Simulation summary

- amorphous Sn23.3Al8.8In3.2O64.7: DFT-r2SCAN (remark: a learned potential made the glass) static relative permittivity 12.9
- amorphous Zr90Al10 oxide: r²SCAN with HSE06's shift (remark: a learned potential made the glass) calculated E_g (Tauc) 5.11 eV, n(633 nm) 2.140
- amorphous Al51Si49 oxynitride with 26% N: DFT-r2SCAN (remark: a learned potential made the glass) static relative permittivity 7.17
- amorphous Hf–Al–O–N (32.6 at.% Hf, 4 at.% Al, 47.5 at.% O and 15.8 at.% N): DFT-r2SCAN (remark: a learned potential made the glass) static relative permittivity 22.3
- amorphous Ge25In7Se68: r²SCAN+rVV10 (remark: a learned potential made the glass) gravimetric density 4.379 g/cm³, Young's modulus 18.3 GPa, ⟨CN⟩ 2.75, mean nearest-neighbour bond distance 2.439 angstrom, formation energy -0.247 eV atom⁻¹
- amorphous Hf48Zr28Mg24 oxide: r²SCAN+rVV10 (remark: a learned potential made the glass) gravimetric density 7.201 g/cm³, Young's modulus 145 GPa, average coordination number of the cations 6.07, mean nearest-neighbour bond distance 2.103 angstrom, formation energy -3.57 eV atom⁻¹
- amorphous Si18.2Y11.6Al6.5O63.6: DFT-r2SCAN (remark: a learned potential made the glass) static relative permittivity 8.83
- amorphous Ti15.9Si7Nb4.8Ta4.1O68.2: DFT-r2SCAN (remark: a learned potential made the glass) static relative permittivity 16.4